Formula, Space group, System, Method, Remark, Result
In3BN2P2, P-4m2, +0.75% isotropic strain within the (001) plane, HSE06, without LO-TO splitting, maximum zone-center phonon frequency (no LO-TO splitting) 660 cm^-1
Cu4SO3, I-42m, -, MACE-MPA-0 (machine-learned potential), -, bulk modulus B 114 GPa